DFT results

formula  method  remark  reaction free energy with each gas at 1 bar (200 °C) [eV]  reaction free energy with each gas at 1 bar (300 °C) [eV]  reaction free energy with each gas at 1 bar (400 °C) [eV]
reaction 1/2 [RhCl(CO)2]2(g) + 1/4 Si2H6(g) → Rh(s) + 1/2 SiCl2(g) + 2 CO(g) + 3/4 H2(g)  r2SCAN+rVV10//rev-vdW-DF2  this method missed its lab check, putting depositions too far uphill  0.03  -0.31  -0.64